r²SCAN+rVV10 run on monoclinic WF5 [C2/c, monoclinic] finished: average volume per atom = 13.2 Å³ per atom
HSE06 run on orthorhombic AlMgZr2 [Pmmm, orthorhombic], fixed Zr2ZnAl cell finished: electronic density of states near the Fermi level (within about 0.2 eV) = 0.561 states/eV per atom, avg. Fermi velocity v_F = 3.677 10⁵ m/s
PBEsol run on Co4Ni3Pt3Cu2 [I4/mmm] finished: net magnetization = 0.82 Bohr magnetons per atom
r2SCAN run on trigonal Al2ZrSr2BaO9 [P-3m1, trigonal], (0001)-plane biaxial strain: -1% finished: a = 5.519 Å, cell length c = 6.905 Å, crystallographic density D_x = 5.486 g/cc, nearest-neighbor distance averaged over all atoms = 2.082 Å, shortest Zr nearest-neighbour distance = 2.067 Å, distance from Zr to its farthest first-shell neighbor = 2.067 Å
LDA run on orthorhombic NbW2CN2 [Imm2, orthorhombic] (remark: doubtful: it includes the strain energy of another functional's geometry) finished: ΔH_f = -0.65 eV atom⁻¹
GW (G0W0@r²SCAN) run on tetragonal RhIrTi2Sb2 [P-4m2, tetragonal] finished: calculated energy band gap = 1.28 eV
HSE06 run on GeSi5C5Sn [P3m1], +1.6% biaxial strain in the (0001) plane, other dimensions held finished: calculated energy band gap = 0.00 eV
TM run on cubic CdBa2SeO6 [Fm-3m, cubic] finished: ΔH_f = -1.89 eV atom⁻¹
PET-OMAD-S+D3(BJ) (machine-learned potential) run on rhombohedral BSe [R-3m, rhombohedral] finished: average volume per atom = 15.1 Å³ per atom
RS-DDH run on TiPt2S3Se3 [Cm], -2.25% biaxial strain in the (001) plane finished: calculated energy band gap = 0.73 eV
LDA run on monoclinic Zn2Mg2SeS3 [C2, monoclinic] (remark: doubtful: it includes the strain energy of another functional's geometry) finished: ΔH_f = -1.12 eV atom⁻¹
HSE06 run on tetragonal Al3Cr8B [P422, tetragonal], fixed W8Al3B cell finished: lowest zone-center optical phonon frequency (negative if imaginary) = -58.37 1/cm
PBEsol run on orthorhombic CuNiScLa [Amm2, orthorhombic] finished: incompressibility = 65 GPa
PET-OMAD-S (machine-learned potential) run on monoclinic AlGa2P2Sb [Cm, monoclinic] finished: incompressibility = 68 GPa
HSE06 run on rhombohedral Al2In3P2As3 [R3m, rhombohedral] finished: average volume per atom = 25.1 Å³ per atom
PBEsol run on tetragonal Sn2Pd5La [I4/mmm, tetragonal] (remark: doubtful: the cell and its end members may not have kept one structure) finished: mixing enthalpy with respect to Pm-3m Pd3Sn and Pm-3m La3Sn = -22.44 meV atom⁻¹